Calculated properties

We ran PBE on a (010) film of NbWMo (about 9 Å thick (on the ordered crystal's own axes), with Ta for the outermost Mo) and found that its calculated band gap is 0.00 eV.
When Cs₁₂O₂Br₅Cl₃ in R32 is calculated with r2SCAN, the V/N is 41.8 A^3/atom.
When a Cu dopant on a Pd site in PdSe₂ in Pa3̄ (sublattice concentration 1/8) is calculated with PBE, the lattice constant a is 6.258 Å, the average distance from the dopant site to its 6 nearest neighbors is 2.618 Å and the change in average atomic volume is -0.501 %.
When the (010) facet of HfWO₄ in Pmmm (d_slab = 3.4 Å) is calculated with PBE (remark: doubtful: it includes the strain energy of another functional's geometry), the E_surf is 1.17 J/m^2.
When the (112̄0) facet of MgZnSSe in P3m1 (d_slab = 6.1 Å) is calculated with PBE, the mean nearest-neighbour distance is 2.367 Å, the slab thickness between the outermost nuclei is 4.363 Å and the closest atom–atom distance is 2.263 Å.
We ran r2SCAN on MoAl₅ in P6₃22 and found that its average DOS within approximately ±0.4 eV of the Fermi level is 0.183 states/eV per atom.
We ran PBEsol on Ga₂LuScO₆ in Cm and found that its effective mass of electrons is 0.34 m₀.
We ran r2SCAN on PdAu in P4/nmm and found that its Fermi-surface average of v_F is 4.212 10⁵ m/s.
When Au₂Na in Fd3̄m is calculated with r2SCAN, the lattice constant a is 7.851 Å. Measurements on it find a = 7.79 Å (C15 (Cu2Mg type)).
We ran vdW-DF2 on Ca₂ZnCdO₄ in P4̄2m and found that its calculated band gap is 1.47 eV.
When MgAl₂S₄ in Fd3̄m is calculated with r2SCAN, the lattice constant a is 10.17 Å.
We ran LDA on diamond-cubic Ge and found that its Hill shear modulus is 54.96 GPa, its modulus of elasticity (Hill average) is 131.6 GPa, its second-order elastic constant C11 is 127.3 GPa, its second-order elastic constant C12 is 45.14 GPa, its second-order elastic constant C44 is 66.76 GPa and its ν_H is 0.198. Experimentally, it has a shear modulus of 56.46 GPa, a Young's modulus of 130.3 GPa (298 K, quasi-isotropic), a C11 of 128.35 GPa (single crystal, 298 K), a C12 of 48.3 GPa (single crystal, 298 K), a C44 of 66.8 GPa (single crystal, 293 K, high purity) and a Poisson's ratio of 0.28.